First-principles data

Li₂KAs in R3m, No. 160 by LDA (remark: doubtful: the gap is so narrow that the bands may be inverted) => directionally averaged hole effective mass (harmonic mean) 0.494 m_0
Sr₂Cs₂SbAs in P4mm, No. 99 by mTASK => directionally averaged hole effective mass (harmonic mean) 1.600 m_0
Zn₂CdRbCsO₄ in Cm, No. 8 by r2SCAN (remark: doubtful) => directionally averaged hole effective mass (harmonic mean) 1.822 m_0
ZnBAlS₄ in I-4, No. 82 by PBEsol => directionally averaged hole effective mass (harmonic mean) 1.093 m_0, Hill shear modulus 33.26 GPa, Young's modulus E in the Hill approximation 85.33 GPa, elastic stiffness c11 98.68 GPa, elastic stiffness c12 35.28 GPa
SnLi₂SSe₂ in Imm2, No. 44 by rev-vdW-DF2 => directionally averaged hole effective mass (harmonic mean) 0.927 m_0
NbAlPb₂O₆ in Fm-3m, No. 225 by r2SCAN => directionally averaged hole effective mass (harmonic mean) 0.454 m_0
wolframite-type magnesium molybdate by PBEsol (remark: doubtful) => directionally averaged hole effective mass (harmonic mean) 2.919 m_0
PbHgSe2 in R3m by TPSS => directionally averaged hole effective mass (harmonic mean) 1.097 m_0
AuAgBeSiS₄ in I-4, No. 82 by r2SCAN+SOC => directionally averaged hole effective mass (harmonic mean) 1.101 m_0
Cd₂BaK₂O₄ in C2/m, No. 12 by PBEsol (remark: doubtful) => directionally averaged hole effective mass (harmonic mean) 2.332 m_0
NaCaInF6 in P3 by PBEsol (remark: doubtful) => directionally averaged hole effective mass (harmonic mean) 5.733 m_0
SrSi₄O₉ in P-6c2, No. 188 by PBEsol => directionally averaged hole effective mass (harmonic mean) 2.013 m_0, Hill shear modulus 72.45 GPa, Young's modulus E in the Hill approximation 185.0 GPa, elastic stiffness c11 217.3 GPa, elastic stiffness c12 71.18 GPa, elastic stiffness c13 95.68 GPa
Sr₄B₂O₆BrCl in P3m1, No. 156 by r2SCAN+D3(BJ)-ATM => directionally averaged hole effective mass (harmonic mean) 1.464 m_0
BiZnMgK₃O₆ in C2, No. 5 by r2SCAN+rVV10 (remark: doubtful) => directionally averaged hole effective mass (harmonic mean) 2.754 m_0
CsLiMgS2 in C2/m by HISS (remark: doubtful) => directionally averaged hole effective mass (harmonic mean) 1.304 m_0
PbRhHfLi in F-43m, No. 216 by BLYP => directionally averaged hole effective mass (harmonic mean) 0.525 m_0, Hill shear modulus 38.11 GPa, Young's modulus E in the Hill approximation 101.7 GPa, elastic stiffness c11 133.7 GPa, elastic stiffness c12 86.48 GPa
BeCd5Te6 in R3 by GLLB-SC => directionally averaged hole effective mass (harmonic mean) 0.289 m_0
B₄P₂AsSb in Amm2, No. 38 by PBEsol => directionally averaged hole effective mass (harmonic mean) 0.254 m_0, Hill shear modulus 125.2 GPa, Young's modulus E in the Hill approximation 290.0 GPa, νH 0.158, Vickers hardness predicted by an empirical model 18.91 GPa
ZnCu₂Cl₄ in P-42m, No. 111 by AM05 => directionally averaged hole effective mass (harmonic mean) 1.837 m_0, Hill shear modulus 10.44 GPa, Young's modulus E in the Hill approximation 27.57 GPa, elastic stiffness c11 33.86 GPa, elastic stiffness c12 20.04 GPa
Cu₂LuLaO₂Se₂ in P4mm, No. 99 by r2SCAN => directionally averaged hole effective mass (harmonic mean) 0.620 m_0
Bi₂AgCuO₄ in C2/m, No. 12 by OFR2 (remark: doubtful) => directionally averaged hole effective mass (harmonic mean) 2.011 m_0
PtSrAs₂O₈ in C2/m, No. 12 by PBEsol => directionally averaged hole effective mass (harmonic mean) 2.481 m_0, Hill shear modulus 33.10 GPa, Young's modulus E in the Hill approximation 84.65 GPa, νH 0.279, longitudinal sound speed in the polycrystalline material 4.352 km/s
CuCs₅SbAs in R3m, No. 160 by r2SCAN => directionally averaged hole effective mass (harmonic mean) 0.926 m_0, highest phonon frequency at q = 0 for the cell used in the calculation 257.7 1/cm, enthalpy of mixing ΔH_mix from the R-3m end members Cs₅CuSb₂ and Cs₅CuAs₂ 0.077 meV per atom
Ga₃AlBa₂Te₈ in P-42m, No. 111 by r2SCAN => directionally averaged hole effective mass (harmonic mean) 0.656 m_0, highest phonon frequency at q = 0 for the cell used in the calculation 323.5 1/cm, enthalpy of mixing ΔH_mix from the P4/nbm end members BaAl₂Te₄ and BaGa₂Te₄ 0.186 meV per atom
AgCN (silver cyanide) in P6mm, No. 183 by optB88-vdW => directionally averaged hole effective mass (harmonic mean) 1.418 m_0, elastic stiffness c11 27.01 GPa, elastic stiffness c12 8.06 GPa, elastic stiffness c13 5.90 GPa, elastic stiffness c33 501.8 GPa
InAlO3 in Cmc21 by r2SCAN+D3(BJ) => directionally averaged hole effective mass (harmonic mean) 1.750 m_0
scheelite LuNbO4 in I41/a by AM05 => directionally averaged hole effective mass (harmonic mean) 1.971 m_0
HgCa₃F₈ in Pm-3m, No. 221 by LDA => directionally averaged hole effective mass (harmonic mean) 2.298 m_0
Tl2PtBr4Cl2 in I4/mmm by PBEsol (remark: doubtful) => directionally averaged hole effective mass (harmonic mean) 0.968 m_0
MgCaAsH in P4/nmm, No. 129 by mBJ => directionally averaged hole effective mass (harmonic mean) 0.805 m_0
TiLa₂CaO₆ in R3, No. 146 by PBEsol (remark: doubtful) => directionally averaged hole effective mass (harmonic mean) 2.345 m_0
InAl4Sb4As in R3m by TASK => directionally averaged hole effective mass (harmonic mean) 0.235 m_0